r²SCAN predicts that an O atom (of a hydroxyl; neighbours Ga at 1.88 Å (which has 4 O), In at 2.17 Å (5 O); H at 0.977 Å; 0.98 Å from the defect) at interstitial H (charge +1; as a hydroxyl; nearest metals Ga at 2.3 Å, Zn at 2.5 Å, In at 2.6 Å, Ga at 2.8 Å and Zn at 3.4 Å) in amorphous InGaZnO4 of low density (5.24 g/cm³) (remark: such values missed their lab check; a learned potential made the glass; includes a lasting rearrangement of the glass) has a nuclear quadrupole coupling constant C_Q of ¹⁷O of 6.78 MHz and a quadrupolar asymmetry of 0.74.
ωB97X-D3(BJ) gives gaseous Mo(MeCp)(CO)(NO)⁻ (doublet, anion of: carbonyl(methylcyclopentadienyl)(nitrosyl)molybdenum) a Mo partial atomic charge (Hirshfeld) of 0.27 e, a Hirshfeld charge on the MeCp ligand of -0.42 e, a Hirshfeld fragment charge of CO of -0.35 e, a Hirshfeld charge on the nitrosyl ligand of -0.50 e, a Hirshfeld ρs(Mo) of 0.97 and a Hirshfeld spin population on the MeCp ligand of 0.14.
rev-vdW-DF2 gives Pt_Al in CoAl(110) (Al/Co-terminated, site depth 2.1 Å) a vertical position of Pt above the clean surface's outermost atoms of -2.07 angstrom, a Pt displacement from the ideal lattice site of 0.05 angstrom, a shortest d(Pt–Co) of 2.46 angstrom, a shortest d(Pt–Al) of 2.83 angstrom, a net Bader charge of Pt of -1.11 e and a max. host atom displacement of 0.13 angstrom.
ωB97X-D3(BJ) gives Ni(PF3)3 + NH3 → NiH(NH2)(PF3)3 (gas phase, oxidative addition) (remark: a species has a lower, rearranged form; a species is a high-lying triplet, not what would really form) a r(N···H) in the product (cleaved bond) of 3.27 angstrom, a Mayer bond order between the formerly bonded N and H atoms in the product of 0.00, a length of the newly formed Ni–N bond in the product of 1.85 angstrom, a product Mayer bond order for the newly created Ni–N bond of 0.96, a length of the newly formed Ni–H bond in the product of 1.61 angstrom and a product Mayer bond order for the newly created Ni–H bond of 0.61.
RPBE//rev-vdW-DF2 predicts that MoO(NH2)Cl2(ad) → MoO(NH)Cl2(ad) + H(ad) on β-Mo2N(001) (Mo/N-terminated) (remark: this method puts whole depositions too far uphill) has a ΔE_rxn (species adsorbed separately) of 0.22 eV.
r2SCAN+rVV10 gives SOCl2 adsorbed on the bare (111) facet of Rh (coverage 1.01 per nm², reacted: split into SO (on Rh) and 2 × Cl (on Rh), 2 S-Cl bonds opened) (remark: this method missed its lab check; other products may be lower) a reactive chemisorption energy, gas-phase reference (negative = exothermic) of -6.22 eV.
r2SCAN ΔSCF predicts that an In atom (neighbours O at 2.08, 2.11, 2.17, 2.21 and 2.25 Å; nearest metal Zn at 3.15 Å; 2.44 Å from the defect) at an O vacancy (charge +2; the missing O was bonded to 3 In and 1 Zn; nearest metals Zn at 2.1 Å, In at 2.4 Å, In at 2.7 Å, In at 2.8 Å and Ga at 3.2 Å) in amorphous In-Ga-Zn oxide (In:Ga:Zn = 4:1:1) (remark: not checked against measurements; a learned potential made the glass; includes a lasting rearrangement of the glass; without the cell's charged background, about 0.2 eV higher per unit of positive charge) has an In 3d core-level binding energy shift relative to the In average in the defect-free film of 0.59 eV.
GGA-PBEsol gives a single In adatom on Al(111) (unreacted with the surface) (remark: the same calculation in r2SCAN+rVV10 missed its lab check) an energy released on adsorbing a free atom from vacuum (positive if exothermic) of 2.51 eV.